First-principles data

[r²SCAN+rVV10] clean Ir(111), reaction Hf(NMe2)4 → C8H23HfN4* + H* (by C-H scission; Hf(NMe2)4 = tetrakis(dimethylamido)hafnium) at a full inhibitor layer of aniline (bound by aniline → aniline*; 1.3 per nm²), 1.59 nm² surface unit cell (remark: an unconfirmed saddle): d(C–H) of the reacting pair at the TS = 1.54 Å, d(H–Ir) of the reacting pair at the TS = 1.62 Å, d(C–Ir) of the reacting pair at the TS = 2.39 Å
[r²SCAN+rVV10] clean Cu(110), reaction Hf(NMe2)4 → C8H23HfN4* + H* (by C-H scission; Hf(NMe2)4 = tetrakis(dimethylamido)hafnium) at a full inhibitor layer of aniline (bound by aniline → C6H6N* + ½ H2; 3.7 per nm²), 1.08 nm² surface unit cell: d(C–H) of the reacting pair at the TS = 1.85 Å, d(H–Cu) of the reacting pair at the TS = 1.75 Å, d(C–Cu) of the reacting pair at the TS = 2.94 Å